Calculated properties

Within HSE06 hybrid DFT, interstitial O in monoclinic ZrO2 (P21/c) (charge -1, spin 1/2, about C1 symmetry, nucleus: O with 3 Zr at 2.06 to 2.12 Å, 4.46 Å from the atom with the most spin) (remark: this charge is never the stable one) is found to have an oxygen-17 hyperfine interaction tensor eigenvalue closest to zero of -2.01 MHz, an intermediate-magnitude principal value of the ¹⁷O hyperfine tensor of -2.17 MHz, a ¹⁷O A-tensor eigenvalue of largest magnitude of -11.0 MHz and a core contribution to the ¹⁷O Fermi contact term of 2.35 MHz.

Within HSE06 hybrid DFT, the complex formed by silicon-site boron and silicon-site germanium in alpha-quartz SiO2 (P3221) (charge +1, spin 1, about C1 symmetry, nucleus: O with 1 B at 1.46 Å and 1 Si at 1.69 Å, with the most spin) (remark: HSE06, which gave the structure, may spread the hole too far) is found to have an oxygen-17 hyperfine interaction tensor eigenvalue closest to zero of 25.4 MHz, an intermediate-magnitude principal value of the ¹⁷O hyperfine tensor of 25.6 MHz, a ¹⁷O A-tensor eigenvalue of largest magnitude of -113 MHz and a core contribution to the ¹⁷O Fermi contact term of 38.8 MHz.

Within HSE06 hybrid DFT, a vacant gallium site in beta-Ga2O3 (charge 0, spin 1/2, on the Ga site with 4 O at a mean 1.84 Å, about C1 symmetry, nucleus: O with 1 O at 1.31 Å and 1 Ga at 1.99 Å, 1.31 Å from the atom with the most spin) (remark: this charge is never the stable one) is found to have an oxygen-17 hyperfine interaction tensor eigenvalue closest to zero of 26.6 MHz, an intermediate-magnitude principal value of the ¹⁷O hyperfine tensor of 31.8 MHz, a ¹⁷O A-tensor eigenvalue of largest magnitude of -173 MHz and a core contribution to the ¹⁷O Fermi contact term of 55.2 MHz.

Gallium-site chromium in InGaZnO4 (P2/m) (Ga and Zn ordered in rows, charge 0, spin 3/2, about Cs symmetry, nucleus: O with 1 Cr at 1.90 Å, 2 Zn at 1.98 Å and 1 Ga at 2.14 Å, 1.9 Å from the atom with the most spin) was studied in HSE06 hybrid DFT, where its oxygen-17 hyperfine interaction tensor eigenvalue closest to zero equals 1.44 MHz, its intermediate-magnitude principal value of the ¹⁷O hyperfine tensor equals -1.78 MHz, its ¹⁷O A-tensor eigenvalue of largest magnitude equals 8.87 MHz and its core contribution to the ¹⁷O Fermi contact term equals 0.18 MHz.

Hafnium-site gold in baddeleyite-type HfO2 (charge -2, spin 1/2, about C1 symmetry, nucleus: O with 2 Hf at 1.99 to 2.06 Å and 1 Au at 2.08 Å, 2.08 Å from the atom with the most spin) was studied in HSE06 hybrid DFT, where its oxygen-17 hyperfine interaction tensor eigenvalue closest to zero equals -55.4 MHz, its intermediate-magnitude principal value of the ¹⁷O hyperfine tensor equals -56.1 MHz, its ¹⁷O A-tensor eigenvalue of largest magnitude equals -111 MHz and its core contribution to the ¹⁷O Fermi contact term equals 14.8 MHz.

Within HSE06 hybrid DFT, Si on Sn's site in rutile SnO2 (P42/mnm) (charge +1, spin 1/2, about C2v symmetry, nucleus: O with 1 Si at 1.82 Å and 2 Sn at 2.12 to 2.14 Å, 2.64 Å from the atom with the most spin, mean of 4 alike) is found to have an oxygen-17 hyperfine interaction tensor eigenvalue closest to zero of 2.07 MHz, an intermediate-magnitude principal value of the ¹⁷O hyperfine tensor of 2.18 MHz, a ¹⁷O A-tensor eigenvalue of largest magnitude of -12.4 MHz and a core contribution to the ¹⁷O Fermi contact term of 3.82 MHz.

Titanium-site copper in anatase TiO2 (charge +1, spin 2, about Cs symmetry, nucleus: O with 2 Ti at 1.91 to 1.93 Å and 1 Cu at 1.94 Å, 1.94 Å from the atom with the most spin) was studied in HSE06 hybrid DFT (remark: a lower, rearranged state exists), where its oxygen-17 hyperfine interaction tensor eigenvalue closest to zero equals -10.8 MHz, its intermediate-magnitude principal value of the ¹⁷O hyperfine tensor equals -11.7 MHz, its ¹⁷O A-tensor eigenvalue of largest magnitude equals -26.7 MHz and its core contribution to the ¹⁷O Fermi contact term equals 4.47 MHz.

Cr on In's site in bixbyite In2O3 (Ia-3) (charge +1, spin 1, on the In site with 6 O at a mean 2.19 Å, about C2 symmetry, nucleus: O with 1 Cr at 1.91 Å and 3 In at 2.26 to 2.32 Å, 1.91 Å from the atom with the most spin, mean of 2 alike) was studied in HSE06 hybrid DFT, where its oxygen-17 hyperfine interaction tensor eigenvalue closest to zero equals 1.26 MHz, its intermediate-magnitude principal value of the ¹⁷O hyperfine tensor equals -4.73 MHz, its ¹⁷O A-tensor eigenvalue of largest magnitude equals 13.0 MHz and its core contribution to the ¹⁷O Fermi contact term equals -3.02 MHz.

Silicon-site iron in Si2N2O (Cmc21) (charge 0, spin 2, about C1 symmetry, nucleus: O with 1 Si at 1.62 Å and 1 Fe at 1.77 Å, 1.77 Å from the atom with the most spin) was studied in HSE06 hybrid DFT, where its oxygen-17 hyperfine interaction tensor eigenvalue closest to zero equals -5.41 MHz, its intermediate-magnitude principal value of the ¹⁷O hyperfine tensor equals -12.9 MHz, its ¹⁷O A-tensor eigenvalue of largest magnitude equals -18.4 MHz and its core contribution to the ¹⁷O Fermi contact term equals 4.46 MHz.

Within HSE06 hybrid DFT, interstitial aluminum in α-Al2O3 (charge -2, spin 1/2, about C3 symmetry, nucleus: O with 4 Al at 1.83 to 2.00 Å, 2.75 Å from the atom with the most spin, mean of 3 alike) (remark: the state is in doubt) is found to have an oxygen-17 hyperfine interaction tensor eigenvalue closest to zero of -1.77 MHz, an intermediate-magnitude principal value of the ¹⁷O hyperfine tensor of -1.97 MHz, a ¹⁷O A-tensor eigenvalue of largest magnitude of -3.72 MHz and a core contribution to the ¹⁷O Fermi contact term of 0.41 MHz.

A vacancy of O next to a vacancy of O in HfSiO4 (I41/amd) (charge -3, spin 1/2, about C1 symmetry, nucleus: O with 1 Si at 1.71 Å and 2 Hf at 2.08 to 2.17 Å, 3.76 Å from the atom with the most spin) was studied in HSE06 hybrid DFT, where its oxygen-17 hyperfine interaction tensor eigenvalue closest to zero equals -19.8 MHz, its intermediate-magnitude principal value of the ¹⁷O hyperfine tensor equals -20.1 MHz, its ¹⁷O A-tensor eigenvalue of largest magnitude equals -27.8 MHz and its core contribution to the ¹⁷O Fermi contact term equals 1.56 MHz.

The complex formed by a vacant oxygen site and a hydrogen interstitial defect in HfZrO4 (Pc) (polar orthorhombic phase, Hf and Zr in alternate (001) planes, charge -2, spin 1/2, on the O site with 1 Hf and 2 Zr at a mean 2.11 Å, about C1 symmetry, nucleus: O with 2 Hf at 2.02 to 2.08 Å and 1 Zr at 2.15 Å, 3.24 Å from the atom with the most spin) was studied in HSE06 hybrid DFT, where its oxygen-17 hyperfine interaction tensor eigenvalue closest to zero equals -4.39 MHz, its intermediate-magnitude principal value of the ¹⁷O hyperfine tensor equals -4.65 MHz, its ¹⁷O A-tensor eigenvalue of largest magnitude equals -18.9 MHz and its core contribution to the ¹⁷O Fermi contact term equals 3.35 MHz.

Within HSE06 hybrid DFT, Cr on Zn's site in wurtzite ZnO (P63mc) (charge +2, spin 1, about C3v symmetry, nucleus: O with 1 Cr at 1.78 Å and 3 Zn at 2.11 to 2.13 Å, 1.78 Å from the atom with the most spin, mean of 3 alike) is found to have an oxygen-17 hyperfine interaction tensor eigenvalue closest to zero of -2.37 MHz, an intermediate-magnitude principal value of the ¹⁷O hyperfine tensor of -4.11 MHz, a ¹⁷O A-tensor eigenvalue of largest magnitude of 9.90 MHz and a core contribution to the ¹⁷O Fermi contact term of 0.37 MHz.

A vacancy of O in cubic Y2O3 (Ia-3) (charge +1, spin 1/2, about C1 symmetry, nucleus: O with 4 Y at 2.24 to 2.34 Å, 2.31 Å from the atom with the most spin) was studied in HSE06 hybrid DFT, where its oxygen-17 hyperfine interaction tensor eigenvalue closest to zero equals -5.48 MHz, its intermediate-magnitude principal value of the ¹⁷O hyperfine tensor equals -5.74 MHz, its ¹⁷O A-tensor eigenvalue of largest magnitude equals -11.0 MHz and its core contribution to the ¹⁷O Fermi contact term equals 1.01 MHz.

Within HSE06 hybrid DFT, the complex formed by an oxygen interstitial defect and an oxygen interstitial defect in 4H-SiC (4H polytype, charge +1, spin 1/2, about Cs symmetry, nucleus: O with 1 C at 1.39 Å and 2 Si at 1.70 to 1.71 Å, part of the defect, 1.39 Å from the atom with the most spin) (remark: this charge is never the stable one) is found to have an oxygen-17 hyperfine interaction tensor eigenvalue closest to zero of -8.43 MHz, an intermediate-magnitude principal value of the ¹⁷O hyperfine tensor of -9.22 MHz, a ¹⁷O A-tensor eigenvalue of largest magnitude of -26.9 MHz and a core contribution to the ¹⁷O Fermi contact term of 2.52 MHz.

Within HSE06 hybrid DFT, Al on Ti's site in tetragonal SrTiO3 (I4/mcm) (charge 0, spin 1/2, about C1 symmetry, nucleus: O with 1 Al at 1.91 Å, 1 Ti at 1.91 Å and 3 Sr at 2.74 to 2.78 Å, 2.62 Å from the atom with the most spin) (remark: this charge is never the stable one; some of the distortion may be the host's own) is found to have an oxygen-17 hyperfine interaction tensor eigenvalue closest to zero of 0.00 MHz, an intermediate-magnitude principal value of the ¹⁷O hyperfine tensor of 0.21 MHz, a ¹⁷O A-tensor eigenvalue of largest magnitude of -34.9 MHz and a core contribution to the ¹⁷O Fermi contact term of 9.94 MHz.